First-principles data

Formula; System; Method; Remark; Quadrupole coupling C_Q of ⁷¹Ga [MHz]; Field-gradient asymmetry η
amorphous InGaZnO4 with a low mass density of 5.24 g cm⁻³; "Ga atom (bonded to 4 O; 2.70 Å from the defect) at interstitial H (charge -1; as H on metal; nearest metals Zn at 1.6 Å, Zn at 2.6 Å, Ga at 2.7 Å, Zn at 3.1 Å and In at 3.1 Å)"; r2SCAN; "such values missed their lab check; a learned potential made the glass; usually not the lowest form at this charge"; 18.0; 0.76